Task: estimate the r²SCAN result for S substituting for Co at the coincidence interface of Si-terminated CoSi2(111) with N-terminated WC-type TaN(0001) (solute at its lowest-energy site, one per 0.86 nm², with TaN strained -2.2% and -2.2% to fit a 7:12 surface-cell match at 10.9° rotation) (remark: an idealized interface, with no sites tried inside the TaN; a lower structure may exist; the clean interface may be only metastable).
Answer: nearest Si neighbor distance of the S solute 2.31 Å, nearest N neighbor distance of the S solute 2.74 Å, Bader charge on the S solute atom -1.41 e and atomic volume of the S solute (Voronoi) 14.0 Å³

Q: What does r²SCAN give for S substituting for W at the coincidence interface of tetragonal WSi2(110) with Ti-terminated TiN(111) (most stable site, one solute atom per 0.71 nm², matched at 4:9 surface cells, rotated by 0.2°, TiN strained by 1.2% and 0.4%) (remark: an idealized interface, with no sites tried inside the TiN)?
A: The nearest Si neighbor distance of the S solute is 2.16 Å, the nearest Ti neighbor distance of the S solute is 2.27 Å, the Bader charge on the S solute atom is -1.40 e, the Hirshfeld magnetic moment on the S solute atom is 0.00 μB and the atomic volume of the S solute (Voronoi) is 14.8 Å³.